DFT results

| Compound | Case | Functional | Remark | E$_B$(P 2p) − E$_B$(P 2p, perfect crystal) [eV] |
|---|---|---|---|---|
| InP (indium phosphide) | cadmium at the indium position (Cd$_{\mathrm{In}}$), charge -1, atom: P with 3 In at 2.53 Å and 1 Cd at 2.55 Å, 2.5 Å from the defect | HSE06 ΔSCF on r2SCAN geometries | such values missed their lab check, which had only other elements; one k-point can split like atoms by about 0.3 eV | -0.53 |